Computed values

formula, system, functional, remark, thermochemical threshold energy at 0 K [eV]
gas-phase dissociative ionization e⁻ + BMe3(NHMe2) → BMe3⁺ + HNMe2 + 2 e⁻, -, PBE0-D3(BJ)//ωB97X-D3(BJ), not checked against measurements, 10.35
gas-phase dissociative electron attachment e⁻ + Hf(OMe)4(OMe2) → Hf(OMe)3(OMe2) + OCH3⁻, -, ωB97M-V//ωB97X-D3(BJ), not checked against measurements, 3.69
gas-phase dissociative ionization e⁻ + SiMe3(hfac) → SiMe2(hfac)⁺ + CH3 + 2 e⁻, hfac: hexafluoroacetylacetonato, B2GP-PLYP-D3(BJ)//ωB97X-D3(BJ), not checked against measurements, 8.53
gas-phase dissociative ionization e⁻ + Ta(NMe2)4 → Ta(NMe2)3 + NMe2⁺ (rearranged) + 2 e⁻, -, r²SCAN-D4//ωB97X-D3(BJ), not checked against measurements, 9.44
gas-phase dissociative ionization e⁻ + MnCp(CO)2(OH2) → MnCp(CO)(OH2) + CO⁺ + 2 e⁻, -, PBE0-D3(BJ)//ωB97X-D3(BJ), not checked against measurements; the double hybrid and the other functionals disagree; a ground state's spin is unsure, 15.24
gas-phase ion-pair formation e⁻ + TiCl3(dmp) → TiCl3⁻ + dmp⁺ (rearranged) + e⁻, dmp: 3-dimethylaminopropyl, r²SCAN-D4//ωB97X-D3(BJ), not checked against measurements, 6.06
gas-phase EI fragmentation AsH2(NiPr2) + e⁻ → [NiPr2]⁺ (rearrangement ion) + AsH2 + 2e⁻, -, r²SCAN-D4//ωB97X-D3(BJ), not checked against measurements, 6.64
gas-phase dissociative electron attachment e⁻ + ScH(iPr)2 → Sc(iPr)2⁻ (rearranged) + H, -, ωB97M-V//ωB97X-D3(BJ), not checked against measurements, 2.57
the gas-phase dissociative ionization e⁻ + GeHEt3 → GeHEt2⁺ + C2H5 + 2 e⁻, -, CCSD(T)//ωB97X-D3(BJ), not checked against measurements, 9.90
gas-phase dissociative electron attachment e⁻ + SeH(OSiMe3) → Se(OSiMe3)⁻ + H, -, B2GP-PLYP-D3(BJ)//ωB97X-D3(BJ), not checked against measurements, 0.89
gas-phase dissociative electron attachment e⁻ + SbMe2(NEt2) → SbMe2⁻ + NEt2, -, ωB97M-V//ωB97X-D3(BJ), not checked against measurements, 1.34
gas-phase dissociative ionization e⁻ + MnCp(CO)(PF3) → MnCp(PF3)⁺ + CO + 2 e⁻, -, B2GP-PLYP-D3(BJ)//ωB97X-D3(BJ), not checked against measurements; a ground state's spin is unsure; spin-contaminated, 7.53
gas-phase dissociative ionization e⁻ + Co(CO)2(NO)(py) → Co(CO)(NO)(py) + CO⁺ + 2 e⁻, py: pyridine, B2GP-PLYP-D3(BJ)//ωB97X-D3(BJ), not checked against measurements, 15.87
"electron-induced breakup of a free ZrCl3(NSi2H6) molecule into structurally rearranged ZrCl2(NSi2H6)⁺, a neutral chlorine atom and 2 outgoing electrons", -, CCSD(T)//ωB97X-D3(BJ), not checked against measurements, 11.42
gas-phase dissociative ionization e⁻ + BMe2(dmp) → BMe(dmp) + CH3⁺ + 2 e⁻, dmp: 3-dimethylaminopropyl, ωB97M-V//ωB97X-D3(BJ), not checked against measurements, 13.88
gas-phase dissociative electron attachment e⁻ + YCp2Br → YCp2⁻ + Br, -, PBE0-D3(BJ)//ωB97X-D3(BJ), not checked against measurements, 4.49